First-principles data

YAG (YAG), point defect Ta_Y
functional: r²SCAN with HSE06 band edges
remark: the carriers may be the host's own; a charge may not be stable
lowest value of q among the stable charge states: -1 e

α-quartz silica, P_Si–B_Si pair, charge -1, spin 1/2, about C1 symmetry, nucleus: O with 1 P at 1.61 Å and 1 Si at 1.62 Å, 1.61 Å from the atom with the most spin, the higher in isotropic coupling's size of 2 such
functional: DD-PBE0 on HSE06 geometries
remark: this charge is never the stable one
isotropic hyperfine interaction with the oxygen-17 nucleus: -23.2 MHz
¹⁷O dipolar hyperfine coupling T (A∥ = a_iso + 2T): -4.68 MHz
¹⁷O quadrupolar coupling constant CQ: -7.75 MHz
∫(ρ↑ − ρ↓) dV over the atom's Voronoi cell: 0.028 electrons

Cu (copper) in Fm-3m, substitutional W solute on the Cu site at a coherent (111) twin boundary
functional: r2SCAN
remark: this method missed its lab check
Δγ per 1% of sites (dilute random solution estimate): 2.3 mJ/m²

dissociation of adsorbed AlHF into AlF* and H* on Al-terminated Al3Ta(110)
functional: optB88-vdW//rev-vdW-DF2
remark: this method puts whole depositions too far uphill
ΔEr (each adsorbed species calculated separately): 0.74 eV

amorphous InGaZnO4, O atom (bonded to 1 In, 2 Ga and 1 Zn; 3.54 Å from the defect) at interstitial H (charge +1; as a hydroxyl; nearest metals Ga at 2.3 Å, Ga at 2.4 Å, Zn at 2.6 Å, Zn at 2.6 Å and Ga at 2.9 Å)
functional: HSE06 on r²SCAN geometries
remark: such values missed their lab check; a learned potential made the glass
¹⁷O C_Q: -3.58 MHz

wurtzite-structure AlN with 33.3% of its cation sites occupied by Sc, zero stress, single Al32Sc16N48 SQS, monodomain state
functional: r2SCAN
piezoelectric tensor element e33: 2.41 C m⁻²
piezoelectric tensor element e31: -0.72 C m⁻²
piezoelectric tensor element e15: -0.23 C m⁻²
clamped-film piezoelectric coefficient e31,f: -2.20 C m⁻²

gas-phase reaction ScCl2(SMe) → ScCl2 + SMe
functional: a collision-limit estimate on ωB97M-V//PBE0-D3(BJ)
remark: not checked against measurements
log10 of the upper limit to the high-pressure-limit rate constant (s⁻¹) at 200 °C: -19.9
log10 of the upper limit to the high-pressure-limit rate constant (s⁻¹) at 300 °C: -13.3
log10 of the upper limit to the high-pressure-limit rate constant (s⁻¹) at 400 °C: -8.6

wurtzite-structure AlN with 8.33% of its cation sites occupied by Sc, (0001) thin film under +1% biaxial strain, one quasirandom Al44Sc4N48 supercell
functional: LDA
remark: the same calculation in HSE06 missed its lab check
computed bandgap (counting any defect levels): 3.95 eV

amorphous 2:3:1 indium-gallium-zinc oxide, O atom (bonded to 3 In; 3.28 Å from the defect) at an O vacancy holding one H (charge +1; as H on metal; the missing O was bonded to 1 In and 2 Ga; nearest metals Ga at 1.7 Å, In at 2.0 Å, Ga at 2.8 Å, Ga at 2.9 Å and Ga at 3.3 Å)
functional: r2SCAN
remark: not checked against measurements; a learned potential made the glass; without the cell's charged background, about 0.2 eV higher per unit of positive charge; with the core hole its sign may differ
initial-state O 1s core-level binding energy shift relative to the O average in the defect-free film: -0.52 eV
initial-state O 1s core-level shift (CLS) from the same atom's binding energy in the pristine structure: -0.09 eV

ScNiSn in Pnma, r2SCAN structure, axes b < a < c
functional: HSE06
average Fermi velocity: 6.04 ×10⁵ m/s

Pd-site Ru in amorphous Pd80Si20, site-averaged
functional: PBEsol on r²SCAN geometries
remark: not checked against measurements; a learned potential made the glass; the electronic state varies in some hops; other atoms move most in some hops; some hops don't start from their lowest state; only 2 sites gave a value; sites were chosen for an easy hop of the host's atom
migration barrier into a neighboring Pd vacancy: 0.18 eV

perovskite SrTiO3 with 1 Y for Ti and 1 Nb for Ti in 8 formula units, lowest arrangement found, stress-free, space group P1, pseudocubic axes a ≤ b ≤ c, single domain at 0 K and fixed strain
functional: LDA
remark: the same calculation in r2SCAN+rVV10 missed its lab check; the cell is polar, so this may be a frozen ferroelectric's response; omits the quantum motion that keeps real SrTiO3 non-polar
smallest principal static dielectric constant εs,min: 49.3
intermediate principal value of the static permittivity tensor: 69.5
maximum static dielectric eigenvalue ε_max: 72.8

isolated Cs⁰–Hg⁰ atom pair, state: lowest found, energy reference: free atoms
functional: scalar-relativistic Hartree-Fock
remark: not checked against measurements
E_int at R = 0.4 Å: 9232.9 eV
E_int at R = 0.45 Å: 6482.9 eV
E_int at R = 0.5 Å: 4712.6 eV
E_int at R = 0.6 Å: 2650.6 eV
E_int at R = 0.7 Å: 1546.2 eV
E_int at R = 0.8 Å: 947.6 eV

an O vacancy near the interface of amorphous SiO2 on amorphous InGaZnO4, 1.2 Å into the amorphous InGaZnO4 from interface 2
functional: HSE06
remark: one site in one model; a metastable level; the glass itself may hold the carrier; this method missed its lab check
(+1/0) charge transition level above the a-InGaZnO4 VBM: 1.78 eV

diamond cubic silicon in Fd-3m, F_i–Zn_Si pair, charge 0, spin 1/2, about Cs symmetry, nucleus: Zn with 1 F at 2.07 Å and 3 Si at 2.32 to 2.51 Å, part of the defect, 2.51 Å from the atom with the most spin
functional: DD-PBE0 on HSE06 geometries
remark: the isotropic part lacks core polarization
isotropic hyperfine coupling constant of ⁶⁷Zn: -20.8 MHz
axial component (A∥ − A_iso)/2 of the ⁶⁷Zn hyperfine tensor: 10.5 MHz

bare W(110) surface, reaction Ta(NtBu)(NMe2)3 → C10H26N4Ta* + H* (by C-H scission; Ta(NtBu)(NMe2)3 = (tert-butylimido)tris(dimethylamido)tantalum) at a full inhibitor layer of (dimethylamino)trimethylsilane (bound by SiMe3(NMe2) → SiC5H14N* + ½ H2; 2.0 per nm²), surface cell area 1.48 nm²
functional: r²SCAN+rVV10
remark: the inhibitors move aside, over an unknown barrier
C–H distance between the reacting atoms in the transition state: 1.40 Å
H–W distance between the reacting atoms in the transition state: 1.81 Å
C–W distance between the reacting atoms in the transition state: 2.57 Å